Simulation summary

AsCsO3Sr (P2_13)
functional: r2SCAN
net magnetic moment: 0.00 μB per atom